Calculated properties

Within r2SCAN+rVV10, GaAl in P3m1 is found to have an E_form of 0.1 eV per atom.
Within r2SCAN meta-GGA, ThCr2Si2-type SmIr2Si2 is found to have an E_form of -1.2 eV per atom.
Within r2SCAN+rVV10, the sodium magnesium chloride NaMgCl3 in R-3 is found to have an E_form of -2.2 eV per atom.
ZrGeSb in P4/nmm was studied in DFT (PBE), where its E_form equals -0.6 eV per atom.
CsIr in Cmcm was studied in DFT (PBE), where its E_form equals 0.5 eV per atom.
Within DFT-LDA, intermetallic NdPt2Sn in P6_3/mmc is found to have an E_form of -0.9 eV per atom.
Within r2SCAN meta-GGA, the molybdenum nickel germanide MoNi3Ge4 in Pm is found to have an E_form of -0.1 eV per atom.
Within r2SCAN+rVV10, ordered NbSe0.5S1.5 in Pm is found to have an E_form of -1.2 eV per atom.